DFT (r2SCAN) run on Y₃SeS₂ (No. 164), scandium-on-yttrium substitution (Sc_Y) (next to 6 S), 1 of 12 replaced finished: lattice parameter a = 3.945 Å, cell length c = 9.682 Å, mean dopant-site bond length (CN = 6) = 2.690 Å, change in average atomic volume = -1.214 %
DFT (r2SCAN) run on La8Ir3Te4Se (R-3m) finished: lattice parameter a = 8.698 Å, cell length c = 22.76 Å